First-principles data

1. bcc Pb: SevenNet-0 (machine-learned potential) (remark: doubtful: the cell is unstable against strain in DFT) elastic constant C11 34.44 GPa, elastic constant C12 35.45 GPa, elastic constant C44 10.10 GPa
2. CaZrO3 in P4mm: SevenNet-0 (machine-learned potential) (remark: doubtful: the cell is unstable against strain in DFT) elastic constant C11 200.9 GPa, elastic constant C12 48.05 GPa, elastic constant C13 75.92 GPa, elastic constant C33 62.08 GPa, elastic constant C44 -22.63 GPa
3. BaFe2ZrO6 in P4/mmm, No. 123: MACE-MPA-0 (machine-learned potential) elastic constant C11 270.4 GPa, elastic constant C12 117.5 GPa, elastic constant C13 91.54 GPa, elastic constant C33 278.3 GPa, elastic constant C44 -15.55 GPa
4. Mg in Im-3m, No. 229: SevenNet-0 (machine-learned potential) elastic constant C11 30.74 GPa, elastic constant C12 33.32 GPa, elastic constant C44 16.03 GPa
5. Al4C2Ge in R3m, No. 160: PET-MAD-S 1.6 (machine-learned potential) elastic constant C11 191.6 GPa, elastic constant C12 70.35 GPa, elastic constant C13 58.56 GPa, elastic constant C33 174.2 GPa, elastic constant C44 -5.75 GPa
6. WO2 in Pa-3, No. 205: PET-OMAD-S (machine-learned potential) elastic constant C11 360.0 GPa, elastic constant C12 285.4 GPa, elastic constant C44 -19.11 GPa
7. TaRu in Pm-3m, No. 221, lattice parameters set to ZrRu values: MACE-MPA-0 (machine-learned potential) elastic constant C11 79.03 GPa, elastic constant C12 147.2 GPa, elastic constant C44 14.63 GPa
8. BaCu2PAs in P4mm, No. 99: PET-OMAD-S (machine-learned potential) elastic constant C11 90.30 GPa, elastic constant C12 7.94 GPa, elastic constant C13 44.60 GPa, elastic constant C33 76.40 GPa, elastic constant C44 -24.48 GPa
9. GaNbO4 in P-4m2, No. 115: PBEsol (remark: doubtful: the cell is unstable against strain in DFT) elastic constant C11 379.8 GPa, elastic constant C12 239.4 GPa, elastic constant C13 80.63 GPa, elastic constant C33 254.4 GPa, elastic constant C44 -82.49 GPa
10. Sn2Al in I4/mmm, No. 139: PET-OMat-S (machine-learned potential) elastic constant C11 40.94 GPa, elastic constant C12 27.64 GPa, elastic constant C13 12.46 GPa, elastic constant C33 23.86 GPa, elastic constant C44 -7.47 GPa
11. LiLaBr4 in R-3m, No. 166: PET-MAD-S 1.6+D3(BJ) (machine-learned potential) elastic constant C11 65.37 GPa, elastic constant C12 56.70 GPa, elastic constant C13 22.41 GPa, elastic constant C33 14.55 GPa, elastic constant C44 10.82 GPa
12. A15 V3Al: r2SCAN (remark: doubtful: the cell is unstable against strain in DFT) elastic constant C11 17.20 GPa, elastic constant C12 250.3 GPa, elastic constant C44 -89.67 GPa